Calculated properties

* HF adsorbed on bare TiN(111), ending in Ti, coverage 1.08 per nm², intact: rev-vdW-DF2 (remark: at best metastable, as a reacted form is lower in r2SCAN+rVV10) shortest bond from adsorbate F to surface Ti 2.19 Å
* gas-phase dissociative electron attachment e⁻ + ScEtCl2 → ScCl2 + C2H5⁻: CCSD(T)//ωB97X-D3(BJ) (remark: not checked against measurements) thermochemical threshold energy at 0 K 3.46 eV
* NbRh in Pmma, r2SCAN-relaxed structure, b < c < a: HSE06 product ρλ of resistivity and mean free path (constant mean free path, along a) 12.6 ×10⁻¹⁶ Ω m², product ρλ of resistivity and mean free path (constant mean free path, along b) 6.73 ×10⁻¹⁶ Ω m², product ρλ of resistivity and mean free path (constant mean free path, along c) 7.84 ×10⁻¹⁶ Ω m², product ρλ of resistivity and mean free path (constant mean free path, from the conductivity's mean over directions) 8.43 ×10⁻¹⁶ Ω m²
* a-In–Ga–Zn–O with cation ratio In:Ga:Zn = 2:1:3, In atom (with a share of the trapped electrons; neighbours O at 2.08, 2.21, 2.26, 2.28 and 2.37 Å; nearest metal Ga at 2.80 Å; 1.86 Å from the defect) at an O vacancy (charge 0; the missing O was bonded to 1 In, 1 Ga and 2 Zn; nearest metals Ga at 1.7 Å, In at 1.9 Å, Zn at 2.0 Å, Zn at 2.6 Å and Ga at 2.8 Å): r²SCAN (remark: such values missed their lab check, which had only other elements; a learned potential made the glass; it may ionize in a larger cell) quadrupole coupling C_Q of ¹¹⁵In -237 MHz, field-gradient asymmetry η 0.17
* O-vacancy defect near the Hf0.5Zr0.5O2(100) (orthorhombic)/SiO2 (amorphous) interface, 1.8 Å into the amorphous SiO2 from interface 1, total charge 0, reaction: Si-Si + H2O → Si-OH + H-Si: RPBE + transition-state theory with a kT/h prefactor (remark: one path at one site in one model; the bonds that change differ from those named; not checked against measurements) log10 of the zero-point-corrected forward rate per second (at 125 °C) -13.4, log10 of the zero-point-corrected forward rate per second (at 400 °C) -2.4, log10 of the zero-point-corrected reverse rate per second (at 125 °C) -4.5, log10 of the zero-point-corrected reverse rate per second (at 400 °C) 2.9
* tetragonal (P42/nmc) phase of HfO2 doped with Mg on 3.12% of cation sites, with 1.56% of the O sites vacant for charge compensation, Hf31MgO63 SQS supercell, one configuration, matched to the polar phase's (001) plane at -2% biaxial strain, own lowest-energy orientation: r²SCAN (remark: not checked against measurements; the tetragonal cell is distorted, and is tetragonal only on average) shortest edge of the pseudocubic cell 4.927 Å, middle edge of the pseudocubic cell 5.134 Å, longest edge of the pseudocubic cell 5.258 Å
* SiF4* ⟶ SiF3* + F* at the Si-terminated (011) facet of PtSi (lattice constants b < a < c): RPBE//rev-vdW-DF2 (remark: the reactant is unbound in this method, so this means little) activation barrier from the adsorbed reactant 1.05 eV
* amorphous InGaZnO4 of low density (4.75 g/cm³), Ga atom (neighbours O at 1.84, 1.85, 1.86 and 1.95 Å; nearest metal Ga at 3.20 Å; 1.86 Å from the defect) at an O vacancy (charge +2; the missing O was bonded to 1 In and 2 Ga; nearest metals Ga at 1.9 Å, Ga at 2.0 Å, In at 2.4 Å, Ga at 3.3 Å and Ga at 3.5 Å): r2SCAN ΔSCF (remark: not checked against measurements; a learned potential made the glass; without the cell's charged background, about 0.2 eV higher per unit of positive charge) core-level Ga 2p binding-energy shift (relative to its element's mean in the defect-free film) 0.48 eV
* amorphous Ga2O3 (a-Ga2O3), O vacancy holding one H (charge 0; as H on metal; the missing O was bonded to 3 Ga; nearest metals Ga at 1.8 Å, Ga at 2.2 Å, Ga at 2.2 Å, Ga at 3.0 Å and Ga at 3.2 Å): HSE06 (remark: not checked against measurements; a learned potential made the glass) energy relative to the mean of the two neighbouring charge states (positive if this form is never stable) 0.71 eV
* the gas-phase dissociation CoOBr2⁻ → CoOBr⁻ + Br: ωB97M-V//ωB97X-D3(BJ) (remark: not checked against measurements; unsure, as CCSD(T) disagrees; the double hybrid and the other functionals disagree) dissociation energy at 0 K 2.78 eV
* zinc-blende GaP in F-43m, F on P's site, neutral, F relaxed off the site, like an interstitial beside a vacancy, 1e20 defects/cm³: HSE06 (partly with r2SCAN force constants) + T-matrix and Boltzmann transport (remark: the same calculation in r2SCAN missed its lab check) reduction of the lattice thermal conductivity at 300 K 70 %, added thermal resistivity at 300 K 21 m K/kW
* gas-phase dissociation Ir(MeCp)(C4H6)⁺ → Ir(MeCp)⁺ + 1,3-C4H6, ligand: butadiene: ωB97M-V//ωB97X-D3(BJ) (remark: not checked against measurements) dissociation energy at 0 K 4.17 eV
* the reaction chd* → cyclo[CH2CHCHCHCHCH]* + H* on Ru(10-15), chd: 1,3-cyclohexadiene: rev-vdW-DF2 (remark: not checked against measurements) reaction energy (each species adsorbed separately) -0.41 eV
* a-In–Ga–Zn–O with cation ratio In:Ga:Zn = 1:1:4, Zn atom (bonded to 4 O; 3.47 Å from the defect) at an O vacancy holding one H (charge -1; as H on metal; the missing O was bonded to 1 In and 3 Zn; nearest metals Ga at 1.5 Å, In at 1.8 Å, Zn at 2.5 Å, Zn at 2.6 Å and Zn at 3.3 Å): HSE06 on r2SCAN geometries (remark: such values missed their lab check; a learned potential made the glass; metals trap two of the electrons, and in HSE06 such forms are almost never as stable as charge +1; the sign means little, as η is near 1) quadrupole coupling C_Q of ⁶⁷Zn 17.7 MHz
* SiO2(101) surface (α-cristobalite) bearing 4.9 OH/nm² as single silanols, reaction Hf-O-H* + GaMe3 → Hf-O-GaMe2* + CH4 (next cycle's ligand exchange; following O-H* + HfCl4 → O-HfCl3* + HCl and then O-HfCl3* + H2O → O-HfCl2(OH)* + HCl and then O-HfCl2(OH)* + H2O → O-HfCl(OH)2* + HCl and then O-HfCl(OH)2* + H2O → O-Hf(OH)3* + HCl; the grafted Hf is bonded to one O and one OH of the surface), 1.63 nm² surface cell: r2SCAN+rVV10 (remark: not checked against measurements) adsorption energy before reaction (negative if bound) -0.89 eV, reaction energy (from the separated reactants to the separated products) -1.46 eV, reaction energy (from the separated reactants to the separated products, at the best site found) -1.61 eV, reaction energy (from the separated reactants to the adsorbed products, before desorption) -1.59 eV, desorption energy of the gaseous product 0.13 eV
* gas-phase ion-pair formation e⁻ + SiH(NEt2) → SiH⁻ + NEt2⁺ (rearranged) + e⁻: ωB97M-V//ωB97X-D3(BJ) (remark: not checked against measurements) thermochemical threshold energy at 0 K 8.01 eV
* bare W(110) surface, reaction C2H3O2* → CH3* + CO2 at a full inhibitor layer of acetic acid (bound by AcOH → C2H3O2* + ½ H2; 7.4 per nm²), 1.48 nm² supercell: RPBE//r2SCAN+rVV10 (remark: r2SCAN+rVV10 missed its lab check on layers' densities and losses) reaction energy (to the adsorbed products) 3.38 eV, reaction energy (to the separated products) 1.40 eV, desorption energy of the gaseous product -1.97 eV
* solid C2H8Br2Si2 (SMILES Br[SiH2]CC[SiH2]Br), molecular crystal, space group 61 (Pbca), unit cell of 4 formula units: r2SCAN+rVV10//rev-vdW-DF2 (remark: the same calculation in rev-vdW-DF2 missed its lab check on differences between like compounds; melting and decomposition are ignored) log10 of the vapor pressure in Pa (-25 °C) -0.6, log10 of the vapor pressure in Pa (25 °C) 2.2, log10 of the vapor pressure in Pa (75 °C) 4.1, sublimation temperature at a vapor pressure of 1 Torr 297 K
* silicon in Fd-3m, periodically ordered alloy containing 1 Ga_Si per 16 Si lattice sites, charge-neutral Si15Ga cell with F-43m symmetry, sheared on the (111) plane in the [11-2] direction, remaining stresses relaxed to zero: r²SCAN volume change (at 21% shear strain) -1.3 %, volume change (at 24.5% shear strain) -1.9 %, volume change (at 28% shear strain) -2.7 %, volume change (at 31.5% shear strain) -3.5 %, volume change (at 35% shear strain) -4.3 %, volume change (at 38.5% shear strain) -5.4 %
* an adatom of Bi on free-standing monolayer GaS: r2SCAN+rVV10 (remark: not checked against measurements) formation energy when neutral (from solid Bi) 2.34 eV
* sinoite (disilicon dinitride oxide), N vacancy, M_tot = 0 μ_B at q = +1, M_tot = 1 μ_B at q = 0: r²SCAN (remark: the same atoms are lower as another defect; from an extrapolated curve; such barriers missed their lab check, and real ones can be far lower) classical capture barrier from the configuration-coordinate curves (electron capture at charge +1) 0.66 eV
* isolated Ne⁰–Kr⁰ atom pair, lowest-energy state found, with respect to the isolated atoms: scalar-relativistic ωB97M-V (remark: the same calculation in r2SCAN missed its lab check on noble gases' repulsion below 80 eV) interaction energy (1.6 Å apart) 8.940 eV, interaction energy (1.8 Å apart) 4.476 eV, interaction energy (2 Å apart) 2.165 eV, interaction energy (2.2 Å apart) 1.014 eV, interaction energy (2.4 Å apart) 0.457 eV, interaction energy (2.6 Å apart) 0.195 eV
* rutile-phase TiO2 doped substitutionally with 1 Be in place of Ti and interstitially with 2 H per 16 formula units, lowest-energy configuration found, zero stress, space group P1: r2SCAN+rVV10 (remark: not checked against measurements; the rutile cell is partly reconstructed; the rutile cell can't hold a distortion that may lower it) share of O in the valence band edge 0.97, share of Ti in the conduction band edge 0.95, share of O in the conduction band edge 0.05
* bare Mo(110), O atom (bonded to C, and to 2 Mo of the surface) of intact adsorbed CF3COOH, coverage 0.89 per nm²: RPBE ΔSCF on r2SCAN+rVV10 geometries (remark: its lab check passed, but had no case like this) core-level O 1s binding energy (from the Fermi level, calibrated to one measured line) 531.43 eV
* Cu2O(100) with 5.6 bridging OH/nm² (model of native copper oxide), reaction HfCl4 → HfCl3* + Cl* at a full inhibitor layer of 3-hexyne (bound by hexyne + H* → C6H11*; 2.8 per nm²), less one molecule per cell,, 1.43 nm² slab cell, gas phase at 10 Pa: transition-state theory on r2SCAN+rVV10 (remark: not checked against measurements; from a constrained structure, not a true saddle; with estimated vibrations) log10 of the prefactor of the reaction from the adsorbed state in s⁻¹ (250 °C) 13.2, log10 of the rate constant of the reaction from the adsorbed state in s⁻¹ (250 °C) 11.5
* isolated B⁰–Ga⁰ atom pair, lowest-energy electronic solution found: scalar-relativistic r2SCAN energy of the next electron configuration found above the lowest (1.8 Å apart) 0.82 eV
* aqueous speciation reaction [NbO(C2H3O2)(OH)2(H2O)] + H2O = [NbO(C2H3O2)(OH)3(H2O)]^- + H^+, ligand, in any protonation state: acetate: LC-ωPBE-D3(BJ)/SMD//B3LYP-D4 with no outer waters and a literature proton hydration energy (remark: the same calculation in ωB97M-V/SMD missed its lab check; the method's mean absolute error on like measurements is 4.1 log units) pKa at 25 °C 7.1
* HF-assisted hydrolysis of the Si–F bond in Si(OH)F2-F in aqueous solution, microsolvated by 3 extra waters, 1 mol/L etchant, associative route: ωB97M-V/SMD//B3LYP-D4 (remark: this method missed its lab check) Gibbs energy barrier at 25 °C (largest rise from the reactants or any minimum reached first, even off the path) 67.5 kJ/mol, log10 of the Eyring rate per bond in s⁻¹ (25 °C, 1 mol/L of etchant) 1.0, log10 of the second-order Eyring rate constant per bond in L mol⁻¹ s⁻¹ (25 °C, dilute limit) 5.4
* perovskite-type NaTaO3, (001) film at -3% biaxial strain, space group Pna21, pseudocubic axes a ≤ b: LDA (remark: not checked against measurements) lattice constant a 3.731 Å, lattice constant b 3.731 Å, lattice constant c 3.917 Å, volume per formula unit 54.52 Å³, mean bond angle at the anions that join octahedra 151.7 degrees
* SrTiO3 (perovskite, 4 f.u. cell, 1 Ba in place of Sr), (001) film clamped to the lattice of SrMoO3, space group Pmm2, pseudocubic axes a ≤ b, single domain at 0 K and fixed strain: r2SCAN+rVV10 with PBEsol's Born charges and ε∞ (remark: this method missed its lab check; for one orientation of the dopants; the cell is polar, so this may be a frozen ferroelectric's response; omits the quantum motion that keeps real SrTiO3 non-polar) permittivity between fields of ±1 MV/cm (normal to the film) 159, polarization induced by 1 MV/cm (normal to the film) 13.95 μC/cm², energy density stored at 1 MV/cm (normal to the film) 5.81 J/cm³
* the gas-phase dissociative electron attachment e⁻ + B(SH)3 → B(SH)2⁻ + SH: PBE0-D3(BJ)//ωB97X-D3(BJ) (remark: not checked against measurements) thermochemical threshold energy at 0 K 3.21 eV
* N dangling bond (backed by two Ga and one Al) near the interface of Si3N4 on the polar faces of Al0.25Ga0.75N, 1.0 Å into the Al0.25Ga0.75N from interface 2, the N face, (000-1), of Al0.25Ga0.75N against Si3N4, total charge 0, reaction: N• + H2 → N-H + H: r2SCAN+rVV10 (remark: one path at one site in one model; the bonds that change differ from those named; the released atom ends up bonded, not free; an end point may not be fully relaxed; the path dips below its start; not checked against measurements) energy of the initial state relative to the neutral dangling bond alone and H2 in the gas 0.39 eV